With DFT-PBEsol, we obtain for a neutral Al vacancy (V_{Al}) in MgIrCuAl [#216] (32-atom cell, from the pure elements) (remark: doubtful) a formation energy of 2.96 eV.
Calculations on a (11-20) film of Y2CF2 (about 7 Å thick (on the ordered crystal's own axes), with Bi for the outermost Y) with HSEsol yield a theoretical band-gap energy of 1.43 eV.
Calculations on an As-on-Te substitution (As_{Te}) (next to 2 Hg and 2 Zn) in Hg2Zn2SeTe3 [#115] (1 in 12) with DFT-r2SCAN yield a lattice parameter along the a axis of 4.349 Å, a cell length c of 12.57 Å, an avg. dopant–NN distance (4 neighbors) of 2.488 Å and a lattice volume change on a per-atom basis of -1.771 %.
With DFT-HSE06, we obtain for the (1 0 0) face of FePtCu [#44] (4.0 Å film) (remark: doubtful) an E_vac − EF of 4.24 eV.